First-principles data

We ran HSE06 on H_i near the Al2O3/InP(001) interface with In termination (9.1 Å into the InP from interface 1, the upper cation-terminated (001) face of InP against Al2O3, bonded to 1 P at charge +1, bonded to 1 In at charge -1) (remark: one site in one model; this method missed its lab check) and found that its Fermi contact coupling of 115In at the atom carrying the most spin, charge state 0 is 3657.3 MHz.